When SiO2(amorphous)/HfO2(largely crystalline) with a layer of 50% Nb–50% Tl mixed oxide is calculated with r²SCAN with HSE06's opening (remark: a learned potential made the glass), the calculated bandgap (slab calculation) is 3.909 eV.

When a tetragonal PtS (101)/half-Heusler LiAlSi (110) junction is calculated with r²SCAN+rVV10 with HSE06 band edges, the valence band offset of PtS with respect to LiAlSi is -0.82 eV and the conduction band offset of PtS with respect to LiAlSi is 0.28 eV.